crystal & space group & system & theory & remark & result \\
\hline
Ni(C2H4)Cl adsorbed on Al/Ni-terminated NiAl(110) & - & - & rev-vdW-DF2 & this method missed its lab check & reaction energy to form it from solid nickel and gaseous CH4, HCl and H2 0.67 eV \\
F⁻ formation from gaseous SiFCl2I by electron-induced ion-pair dissociation, leaving SiCl2I⁺ & - & - & r²SCAN-D4//ωB97X-D3(BJ) & not checked against measurements & thermochemical reaction threshold ΔE(0 K) 10.70 eV \\
bare α-quartz SiO2(0001), closed by siloxane bridges & - & etch step (*O)4Si + HF(g) + NH3(g) → (*O)3SiF + *OH + NH3(g) (HF breaking the Si-O back bond, with NH3 as the proton's relay), periodic slab with a lateral area of 1.44 nm² & r²SCAN+rVV10 & the saddle covers only part of the step; charges from the smooth valence density & partial charge (Bader) on the reacting silicon at the transition state 3.26 e; partial charge (Bader) on the reacting oxygen at the transition state -1.62 e; partial charge (Bader) on the reacting fluorine at the transition state -0.80 e; partial charge (Bader) on the reacting nitrogen at the transition state -1.27 e \\
Ge interstitial in hydrogenated amorphous silicon nitride (a-SiN:H, 20 at.% H) & - & charge state +1, ground-state site in each structural model, averaged over models & r2SCAN & the glass is a bond-switching model; the guest binds to a flaw of the glass in some cells & Bader charge of Ge 0.65 e; total magnetisation 1 Bohr magnetons \\
InCp adsorbed on hydroxylated α-Al2O3(0001), with 15.3 bridging OH per nm² & - & coverage 0.73 per nm², intact & RPBE-D3//r²SCAN+rVV10 & not checked against measurements & adsorption energy (negative if bound) -0.58 eV \\
β-Si3N4(0001) surface terminated with 6.0 NH2 and 6.0 NH per nm² & - & band of the symmetric C-H stretch of CH3 bonded to O (3 modes per cell) at the reacting site after the step N-H* + Hf(OMe)4 → N-Hf(OMe)3* + MeOH, lateral cell size 1.5 nm² & PBEsol & the product may have lower forms & d_avg of the bonds involved in the stretching mode 1.112 Å \\
YAl3N4 & Cm & Ru on Y's site, an ordered alloy & r²SCAN with HSE06 band edges & - & E_ZPL (hole capture, initial charge 0) 2.25 eV; lattice relaxation energy for hole capture by the 0 charge state 0.58 eV; ⟨ħω⟩ (h⁺ capture, initial q = 0) 74 meV; lower-bound Huang-Rhys factor for capture of a hole by the defect with charge 0 7.9; classical barrier height E_b for nonradiative h⁺ capture at q = 0 1.19 eV; free-to-bound emission linewidth at 300 K (hole capture in charge state 0) 0.52 eV \\
CCCCO on Mo(110) & - & - & rev-vdW-DF2 & this method missed its lab check & E_f [CH4(g)/H2O(g)/H2(g) reference] 4.45 eV \\
w-GaN:Sc with Sc at 50% of cation sites, filling adjacent (0001) cation layers successively & - & σ = 0, Ga24Sc24N48 supercell, monodomain & HSE06 & not checked against measurements & elastic constant C11 276 GPa; elastic constant C12 118 GPa; elastic constant C13 117 GPa; elastic constant C33 247 GPa; elastic constant C44 63 GPa \\
C & Fd-3m & in shear on (001) along [110], other stresses relaxed & r2SCAN & past the first instability in r2SCAN & stored elastic energy under 21% shear deformation 401.7 meV atom⁻¹; stored elastic energy under 21.5% shear deformation 415.6 meV atom⁻¹; stored elastic energy under 21.9% shear deformation 427.6 meV atom⁻¹; stored elastic energy under 22.3% shear deformation 441.0 meV atom⁻¹ \\
the gas-phase oxidative addition Ru(CO)4 + CH3OH → RuH(CH3O)(CO)4 & - & - & CCSD(T)//ωB97X-D3(BJ) & the same calculation in ωB97M-V missed its lab check on transition metals' reaction enthalpies & heat of reaction ΔH at 298 K -39.4 kJ mol⁻¹ \\
gaseous NbOCl2 & - & name: dichlorooxoniobium & B2GP-PLYP-D3(BJ)//ωB97X-D3(BJ) & not checked against measurements & IP_vert 8.89 eV; IE_ad 8.54 eV; vertical electron affinity 1.72 eV \\
SiO2/4H-SiC(11-20) interface & - & C atom (bonded to 3 Si at 1.82 to 1.83 Å; 1.7 Å from the defect's centre; 0.9 Å into the 4H-SiC from the interface) at an O vacancy (charge +1; spin moment 1 μB; 0.6 Å into the amorphous SiO2 from the interface) in a stack & HSE06 & one small model of the interface & net charge on C from ground-state IAO population analysis -0.87 e \\
wurtzite aluminum nitride & P6_3mc, No. 186 & B_{Al}–N_{i}, charge -1, atom: B with 4 N at 1.47 to 1.70 Å, part of the defect & r²SCAN ΔSCF & such values missed their lab check, which had only other elements & B 1s binding energy minus that of boron substituting for aluminum in charge state 0 -1.42 eV; initial-state term of ΔE_B(B 1s) (reference: B on the Al site, defect charge 0) -1.51 eV; B 1s XPS shift due to final-state effects (referenced to boron substituting for aluminum in the 0 charge state) 0.09 eV \\
Ga-Zn-O in the amorphous phase (Ga:Zn at. ratio 2:1) & - & Zn atom (neighbours O at 1.89, 1.95, 1.97 and 2.01 Å; nearest metal Zn at 3.01 Å; 4.72 Å from the defect) at an O vacancy holding one H (charge 0; as H on metal; the missing O was bonded to 3 Ga; nearest metals Ga at 1.7 Å, Ga at 1.9 Å, Ga at 2.2 Å, Zn at 3.1 Å and Ga at 3.1 Å) & r2SCAN & a learned potential made the glass; this form is never the stable one in HSE06 & s-like net spin within the atom's PAW radius 0.003 electrons; p-orbital spin population in the atom's PAW sphere 0.003 electrons; d-orbital spin population in the atom's PAW sphere 0.003 electrons \\
gaseous RuH2(CO) & - & name: carbonyldihydridoruthenium & CCSD(T)//ωB97X-D3(BJ) & not checked against measurements & IP_vert 8.66 eV; vertical electron affinity 0.58 eV; electron affinity (adiabatic) 1.06 eV; E(neutral) − E(anion) at the anion's equilibrium geometry 2.47 eV \\